First-principles data

When Zr3Cd [Pm-3n] is calculated with HSE (remark: doubtful: it includes the strain energy of another functional's geometry), the formation energy from the elements is -0.06 eV/atom.
When LaAuAlGa2 [Imm2] is calculated with MACE-MPA-0 (machine-learned potential), the formation energy from the elements is -0.69 eV/atom.
We ran RPA@r2SCAN on MoPtPd [Imm2] and found that its formation energy from the elements is -0.29 eV/atom.
When Ca2Cu3Ga [R-3m] is calculated with GGA-PBEsol, the formation energy from the elements is -0.21 eV/atom.
We ran LDA on NbTaTe4 [P3m1] (superlattice period 2 + 2) (remark: doubtful: it includes the strain energy of another functional's geometry) and found that its formation energy from the elements is -0.39 eV/atom.
When Al2LaO6Y [P4/mmm] (superlattice period 2 + 2) is calculated with LDA, the formation energy from the elements is -3.68 eV/atom.
When Al2AsP [P-3m1] (2 + 2 superlattice) is calculated with r²SCAN, the formation energy from the elements is -0.37 eV/atom.
When Cs2Cu3P2Rb [R-3m] is calculated with GGA-PBEsol, the formation energy from the elements is -0.27 eV/atom.
We ran MACE-MPA-0 (machine-learned potential) on ZrTiIr6 [Fm-3m] (1 + 1 superlattice) and found that its formation energy from the elements is -0.69 eV/atom.
We ran MACE-MPA-0 (machine-learned potential) on Ag2PbSe3 [Cmc2_1] and found that its formation energy from the elements is -0.15 eV/atom.
We ran r²SCAN on Cu2HgS2SbSe2 [Fmm2] (superlattice period 1 + 1) and found that its formation energy from the elements is -0.20 eV/atom.
When Sb3Te2 [R-3m] is calculated with GGA-PBEsol, the formation energy from the elements is -0.05 eV/atom.
We ran r2SCAN+rVV10 on Al2K2S3Se [Cm] (remark: doubtful: it includes the strain energy of another functional's geometry) and found that its formation energy from the elements is -1.36 eV/atom.
When NbPt3 [I4/mmm] is calculated with HSE, the formation energy from the elements is -0.81 eV/atom.
When CrFeInY2 [Pmma] (superlattice period 2 + 2) is calculated with HSE, the formation energy from the elements is 0.45 eV/atom.
When FeRuSi4 [Pmma] (2 + 2 superlattice) is calculated with rMS-RPBEl, the formation energy from the elements is -0.37 eV/atom.
We ran PET-OMat-S (machine-learned potential) on CuSe2Tl [I-42d] and found that its formation energy from the elements is -0.23 eV/atom. Experimentally, it has a formation enthalpy of -97.91 kJ/mol, or -0.2537 eV/atom (298 K, EMF).
We ran LDA on AuMnS2 [P2/c] (remark: doubtful: it includes the strain energy of another functional's geometry) and found that its formation energy from the elements is -0.46 eV/atom.
We ran LDA on HfTiS4 [P-3m1] (2 + 2 superlattice) (remark: doubtful: it includes the strain energy of another functional's geometry) and found that its formation energy from the elements is -1.37 eV/atom.
When Pt3Rh3Mg4In2 [P4/mmm] (1 + 1 superlattice) is calculated with PET-OMat-S (machine-learned potential), the formation energy from the elements is -0.61 eV/atom.
When AsNbP [P2/c] (superlattice period 2 + 2) is calculated with GGA-PBEsol, the formation energy from the elements is -0.68 eV/atom.
We ran RPA@r2SCAN on Al2CuRu [P4/mmm] (superlattice period 1 + 1) and found that its formation energy from the elements is -0.52 eV/atom.
We ran SevenNet-0 (machine-learned potential) on Cd4S2SeTe [I-4] and found that its formation energy from the elements is -0.59 eV/atom.
We ran BEEF-vdW on CoFe2Ir7Ni2 [Cmmm] (superlattice period 1 + 1) (remark: doubtful: it includes the strain energy of another functional's geometry) and found that its formation energy from the elements is 0.02 eV/atom.